Calculated properties

Calculations on rock-salt BaTe (Fm-3m) (+1.5% uniaxial strain along [110]) with HSEsol yield a theoretical direct band gap of 2.565 eV.
Calculations on intermetallic RuOsAl2 (P4/mmm) with PBEsol yield an incompressibility of 238 GPa.
Calculations on rock-salt CdTe with r2SCAN yield a D(E) averaged from about 0.2 eV below to about 0.2 eV above EF of 0.420 states/eV per atom, a mean Fermi speed of 5.010 10⁵ m/s and an energy relative to zinc blende of 171.8 meV/atom.
Calculations on BeZnS2 (beryllium zinc sulfide) (P3m1) (+3% [0001] uniaxial strain) with PBEsol yield an average volume per atom of 17 A^3/atom.
With r2SCAN0, we obtain for SnSi3 (tin silicide) (Fmm2) a theoretical direct band gap of 1.651 eV.
With PET-OMAD-S (machine-learned potential), we obtain for ScInAlN3 (scandium indium aluminum nitride) (P3m1) a lowest optical phonon frequency at Γ (imaginary shown as negative) of 132.8 cm^-1, an average lattice thermal conductivity at room temperature of 9.138 W/(m·K), a phonon thermal conductivity κph in the plane normal to c at room temperature of 9.531 W/(m·K), a κL along the c axis at room temperature of 8.352 W/(m·K) and a mean phonon thermal conductivity κph at room temperature, excluding phonon-isotope scattering of 9.145 W/(m·K).
Calculations on AuSb2 (Pa-3) with LDA yield a D(E) averaged from about 0.4 eV below to about 0.4 eV above EF of 0.404 states/eV per atom.
With GW (G₀W₀@PBE), we obtain for B2 CsCl a theoretical direct band gap of 7.891 eV. Measurements on CsCl (Pm-3m) find a band gap of 8.3 eV.
Calculations on In2PAs (R-3m) with r2SCAN+D4 yield a D(E) averaged from about 0.2 eV below to about 0.2 eV above EF of 0.502 states/eV per atom, a mean Fermi speed of 6.808 10⁵ m/s, an isotropic shear modulus μ (Hill approximation) of 35.96 GPa, a Young's modulus (Voigt–Reuss–Hill average) of 93.92 GPa, a C11 of 127.3 GPa and a C12 of 53.28 GPa.
Calculations on In2GaP3 (indium gallium phosphide) (P-3m1) with RPBE+D3 yield a D(E) averaged from about 0.2 eV below to about 0.2 eV above EF of 0.516 states/eV per atom.
With PBEsol, we obtain for SrAg5 (P6/mmm) (remark: without LO-TO splitting) a highest Γ-point phonon frequency of 198 cm^-1.
Calculations on hcp Hf (P63/mmc) (P = 6 GPa) with PBE yield a D(E) averaged from about 0.2 eV below to about 0.2 eV above EF of 0.766 states/eV per atom and a mean Fermi speed of 3.690 10⁵ m/s.